Simulation summary

formula  space group  system  theory  remark  result
beta-Ga2O3  C2/m  Mo on Ga's site, on the Ga site with 6 O neighbours at a mean 2.00 Å, net spin 1 μB at charge +2 and 2 μB at charge +1  DD-r2SCAN  such values missed their lab check  photon energy of vertical emission on electron capture at charge +2, if radiative 1.93 eV; vertical electron photoionization energy of the defect in charge state +1 4.08 eV
adsorbed H atom on the Al-terminated Al3Ta(110) surface precovered with 10.0 C atoms/nm²  -  supercell area of 1.4 nm²  optB88-vdW//rev-vdW-DF2  the same calculation in rev-vdW-DF2 missed its lab check on clean surfaces; the surface itself rearranges; the layer rearranges into a lower form than its reference; may include a further rebuilding of the surface  ΔEf (vs. H2(g)) -0.41 eV; change in adsorption energy relative to the clean surface (positive = weaker binding) -0.46 eV
bare Cu(110)  -  ordered monolayer of the carboxylic acid C7H6O2 (R-COOH → RCOO* + ½ H2, R = phenyl), 3.19 molecules per nm², 2 per cell  optB88-vdW on rev-vdW-DF2 geometries  not checked against measurements; a thicker slab binds a little more weakly  ΔE_rxn per molecule (vs uncoated surface + gas, negative if favourable) -1.54 eV
ordered In0.75Al0.25As  P-43m  Sc_Al, ordered alloy, chemical potentials referenced to the elemental phases  HSE  a hybrid suits this metal reservoir poorly; not checked against measurements  defect formation energy at mid-gap -0.73 eV; ground-state defect charge for EF − EV = Eg/2 0.00 e; E_f(q = 0, EF = E_VBM) -0.73 eV
In-Ga-Zn oxide (amorphous, 10:1:1 metal atomic ratio)  -  O atom (bonded to 2 In, 1 Ga and 1 Zn; 3.51 Å from the defect) at interstitial H (charge -1; as a hydroxyl; nearest metals Ga at 2.4 Å, In at 2.6 Å, In at 2.7 Å, In at 2.7 Å and In at 3.2 Å)  r²SCAN  not checked against measurements; a learned potential made the glass; metals trap two of the electrons, and in HSE06 such forms are almost never as stable as charge +1; includes a lasting rearrangement of the glass; without the cell's charged background, about 0.2 eV higher per unit of positive charge; with the core hole its sign may differ  initial-state chemical shift of the O 1s binding energy from its mean in the defect-free film 0.33 eV; ΔEB(O 1s, initial state) with respect to the same site in the defect-free cell -0.21 eV
β-Si3N4(0001) slab capped with 6.0 NH2/nm² and 6.0 NH/nm²  -  etch step (*N)2(*NH)Ge(NH2) + HF(g) + H2O(g) → (*N)2(*NH)GeF + H2O(g) + NH3(g) (HF replacing NH2, with H2O as the proton's relay; Ge in place of the reacting Si atom), cell area 1.50 nm²  rev-vdW-DF2//r2SCAN+rVV10  not checked against measurements  co-adsorption energy of the two reactant molecules (negative if bound) -1.43 eV
NiCl2/NiAl(110) adsorption system (Al/Ni-terminated, 7.5 CH3/nm² preadsorbed)  -  supercell area of 0.94 nm²  rev-vdW-DF2  the layer rearranges into a higher form than its reference, and a lower one may exist; the layer has a lower arrangement that the search missed  net QTAIM charge on the adsorbate -1.19 e; work-function difference between the surface with and without the adsorbate 0.51 eV; wavenumber of the stiffest harmonic adsorbate mode 368 cm^-1
gas-phase ligand transfer Ti(CH3CH(CH3)O)4 + Al(CH3)3 -> Ti(CH3CH(CH3)O)3(CH3) + Al(CH3CH(CH3)O)(CH3)2  -  -  r2SCAN-D4//ωB97X-D3(BJ)  not checked against measurements  enthalpy change from reactants to products at 298 K 14.5 kJ mol⁻¹
zinc-blende SiGe  F-43m  Hg on Si's site, an ordered alloy, charge -1, spin 1/2, about Cs symmetry, nucleus: Si with 4 Ge at 2.40 Å, 5.97 Å from the atom with the most spin, mean of 2 alike  HSE  sensitive to the k-mesh; the isotropic part lacks core polarization  ²⁹Si Fermi contact term -8.35 MHz; silicon-29 dipolar hyperfine coupling constant (A∥ − A_iso)/2 -2.15 MHz
the aqueous cleavage of the Si-Si bond of Si(SiH3)(OH)2-SiH3 (a cluster model of silicon) by OH⁻  -  1 further explicit water, etchant at 1 mol/L, associative path  PBE0-D3(BJ)/SMD//B3LYP-D4  this method missed its lab check; the change with temperature is unreliable; with so few waters the barrier may be far off  log10 of the Eyring rate constant per bond (s⁻¹) at 80 °C and 1 M etchant 5.8
bixbyite In2O3  -  Ni_i, charge state +4, free-carrier scattering neglected, defect concentration 1 × 10²⁰ cm⁻³  PBEsol (partly with r2SCAN force constants) + T-matrix and Boltzmann transport  the same calculation in r2SCAN missed its lab check on dopants that give free carriers; the defect's scattering is probably a little low  lattice thermal conductivity at 300 K with defect scattering from force-constant changes only (defect mass neglected) 7.45 W/mK
gaseous PCl5  -  name: phosphorus pentachloride  binary-encounter-Bethe (BEB) theory on G0W0 levels//ωB97X-D3(BJ)  not checked against measurements  ⟨σ_ion v⟩ for Maxwellian electrons at kT_e = 2 eV 3.4e-16 m³/s; ⟨σ_ion v⟩ for Maxwellian electrons at kT_e = 3 eV 3.4e-15 m³/s; ⟨σ_ion v⟩ for Maxwellian electrons at kT_e = 5 eV 2.5e-14 m³/s; ⟨σ_ion v⟩ for Maxwellian electrons at kT_e = 10 eV 1.4e-13 m³/s
substitutional defect Mg_Mo in an unsupported 2H-MoSe2 sheet one monolayer thick  -  -  dielectric-dependent range-separated hybrid r2SCAN  such values missed their lab check  E(0/+) - E_VBM 0.34 eV; E_CBM - E(0/+) 2.10 eV; (+1/0) charge transition level relative to the vacuum level -5.65 eV; E(-/0) - E_VBM 1.10 eV; E_CBM - E(-/0) 1.33 eV; (0/-1) charge transition level relative to the vacuum level -4.88 eV
the reaction HI* → H* + I* on Ru(0001) precovered with 5.9 C2H5 per nm²  -  1.02 nm² cell  rev-vdW-DF2  the barrier may be too low, as DFT didn't follow the whole path  transition-state I–H bond length for the bond being broken 1.81 Å; magnitude of the imaginary frequency at the transition state in the rigid-slab approximation 54 cm^-1; net atomic Bader charges summed over the adsorbate in the transition state -0.20 e; E_ZPE(TS) − E_ZPE(IS) -0.05 eV
CW2  P-31m  Nb diffusion via vacancies, substituting for W, as a complex with a vacant W site  optB86b-vdW on r2SCAN geometries  not checked against measurements  binding energy of the solute–vacancy pair (positive values mean binding) 0.03 eV
reaction Rh(acac)(cod)* → Rh(CH3C(O)CHC(CH2)O)(cod)* + H* on Rh(211) precovered with 4.5 Si per nm²  -  1.78 nm² cell, acac: acetylacetonate, cod: 1,5-cyclooctadiene  RPBE//rev-vdW-DF2  -  forward barrier Ea,fwd, referenced to the adsorbed reactant 0.76 eV; apparent activation energy relative to the gas-phase reactant 0.56 eV
(101)-oriented α-cristobalite SiO2 with a single-silanol surface concentration of 4.9 × 10¹⁴ cm⁻²  -  C atom (in a molecule with no bond to the surface; bonded to N and 3 C; one of 2 alike) of intact adsorbed W(NtBu)2(NMe2)2, adsorbed at an areal density of 0.61/nm²  HSE06 ΔSCF on r2SCAN+rVV10 geometries  not checked against measurements  core-level C 1s binding-energy shift (relative to C bonded to N and 3 C in gaseous W(NtBu)2(NMe2)2) 0.29 eV
hydroxylated (-111) surface of monoclinic HfO2 (2.3 terminal OH/nm², 2.3 bridging OH/nm², 2.3 H2O/nm²)  -  O atom (bonded to 2 H, and to Hf of the surface; donating an H bond to O) of intact adsorbed H2O, adsorbed at an areal density of 0.76/nm²  r2SCAN ΔSCF on r2SCAN+rVV10 geometries  its lab check passed, but had no case like this  EB(O 1s) (adsorbate-free surface E_vac = 0, calibrated to one experimental line) 538.13 eV; binding energy offset of the oxygen 1s photoemission peak from the substrate's own peak 3.39 eV; ΔBE_initial(O 1s) vs. substrate peak 1.61 eV; relaxation contribution to the O 1s chemical shift with respect to the substrate peak 1.78 eV
wurtzite GaN with Li on 16.7% of the cation sites and Ta on 16.7% of the cation sites  -  stress-free, one quasi-random Ga32Li8Ta8N48 cell, uniform polarization reversal through the layered hexagonal structure  GGA-PBEsol  not checked against measurements  polarization switching barrier 159.2 meV per formula unit; ΔE(reversed − initial), same dopant site occupancy -5.5 meV per formula unit; spontaneous polarisation along c, taken as half the switched charge 115.9 μC/cm²
amorphous Ga-Zn oxide (Ga:Zn = 1:1)  -  O atom (bonded to 2 Ga and 2 Zn; to 2 Ga and 1 Zn without the defect; 3.39 Å from the defect) at an O vacancy holding one H (charge -1; as H on metal; the missing O was bonded to 2 Ga and 1 Zn; nearest metals Ga at 1.2 Å, Ga at 1.8 Å, Zn at 2.1 Å, Ga at 3.4 Å and Ga at 3.7 Å)  r²SCAN  not checked against measurements; a learned potential made the glass; metals trap two of the electrons; without the cell's charged background, about 0.2 eV higher per unit of positive charge; with the core hole its sign may differ  initial-state chemical shift of the O 1s binding energy from its mean in the defect-free film 0.10 eV; ΔEB(O 1s, initial state) with respect to the same site in the defect-free cell -0.13 eV
IrAl(001)/KNbO3(001)/IrAl(001) capacitor (P4mm film, Ir-terminated electrodes) under short-circuit boundary conditions  -  16 cation planes thick, ending in NbO2 below and KO above, CsCl-type IrAl strained to fit the film, abrupt single-domain model, polarized toward the top interface, reached by spontaneous reversal from the opposite polarity, planes counted from the interface that the polarization points away from  r2SCAN+rVV10  not checked against measurements; the electrode is strained by up to 6.1%  out-of-plane component of the cation–anion relative polar displacement for cation layer 7 0.14 Å; out-of-plane component of the cation–anion relative polar displacement for cation layer 8 0.09 Å; out-of-plane component of the cation–anion relative polar displacement for cation layer 9 0.14 Å; out-of-plane component of the cation–anion relative polar displacement for cation layer 10 0.09 Å; out-of-plane component of the cation–anion relative polar displacement for cation layer 11 0.14 Å; out-of-plane component of the cation–anion relative polar displacement for cation layer 12 0.08 Å
AlN  -  (Ti_Al + Sc_Al) complex, charge -1, spin 1, about Cs symmetry, nucleus: Sc with 4 N at 2.05 to 2.09 Å, part of the defect, 2.85 Å from the atom with the most spin  r2SCAN on HSE06 geometries  -  spin-up minus spin-down electron count in the atom's Voronoi cell 0.230 electrons
CdTe  -  Mo_Cd, total magnetization (μB): 2 for q = +2, 3 for q = +1  DD-r2SCAN + one-dimensional multiphonon theory with HSE06 coupling  from an extrapolated curve; such values missed their lab check badly, and real capture can be far faster  direct non-radiative multiphonon capture cross-section for holes at 300 K, defect initially in charge state +1 4.6e-16 cm²
third transition state in the aqueous cleavage of the Si-Si bond of SiF3-SiF3 (a cluster model of silicon) by HF2⁻  -  3 further explicit waters, etchant at 1 mol/L, associative path; at this point: Si-Si breaks  ωB97M-V/SMD//B3LYP-D4  -  Si-Si Wiberg bond order (bond to the leaving group) 0.07; IAO charge on the central Si atom 2.07 e; IAO-derived partial atomic charge on the Si being displaced 0.99 e